Calculations on Ir on a lattice site in Si (charge 0, spin 1/2, about C3v symmetry, nucleus: Si with 4 Si at 2.36 Å, 7.79 Å from the atom with the most spin, mean of 3 alike) with r2SCAN on HSE06 geometries (remark: rough, as it's sensitive to the k-mesh; the isotropic part lacks core polarization) yield an isotropic HFCC of ²⁹Si of -3.89 MHz and an anisotropic HF interaction constant b for ²⁹Si (defined by A∥ = a + 2b) of -1.05 MHz.